DFT results

Neutral antisite S on the Br sublattice in a sheet of ZrS$_{2}$Br$_{2}$ (30-atom cell) was studied in r2SCAN (remark: doubtful), where its electron affinity equals 5.83 eV.
Within r2SCAN, Ru$_{5}$VTa$_{2}$ in Pbam, #55 is found to have an energy of formation of -0.39 eV per atom.
A 2D slab of Ga$_{2}$SeS was studied in r²SCAN+D4, where its ionization potential equals 6.21 eV.
the Sn$_{2}$SrAs$_{2}$(11$\bar{2}$0) surface in R$\bar{3}$m, #166 (4.2 Å film) was studied in PBEsol, where its surface energy equals 0.60 J/m².